LAK on r2SCAN geometries run on amorphous InGaZnO4 (cooled at 3 K/ps), In atom (neighbours O at 2.12, 2.13, 2.13, 2.16 and 2.23 Å; nearest metal Ga at 3.11 Å; 5.22 Å from the defect) at an O vacancy (charge +1; the missing O was bonded to 1 In, 1 Ga and 1 Zn; nearest metals In at 2.0 Å, Zn at 2.0 Å, Ga at 2.6 Å, Ga at 3.2 Å and In at 3.8 Å) (remark: a learned potential made the glass; it may ionize in a larger cell; this form is never the stable one in HSE06) finished: net s spin on the atom (in its PAW sphere) = 0.003 electrons, net p spin on the atom (in its PAW sphere) = 0.001 electrons, net d spin on the atom (in its PAW sphere) = 0.000 electrons